DFT results

compound, case, functional, remark, NQCC C_Q for ¹⁷O [MHz], asymmetry η_Q of the quadrupole coupling tensor
amorphous Ga-Zn-O with Ga:Zn = 1:1, "O atom (of a hydroxyl; neighbours Zn at 1.91 Å (which has 4 O), Zn at 1.99 Å (3 O); H at 0.969 Å; 0.97 Å from the defect) at interstitial H (charge -1; as a hydroxyl; nearest metals Zn at 2.5 Å, Zn at 2.6 Å, Zn at 3.0 Å, Ga at 3.0 Å and Zn at 3.2 Å)", DFT (r2SCAN), such values missed their lab check; a learned potential made the glass; metals trap two of the electrons, -7.21, 0.56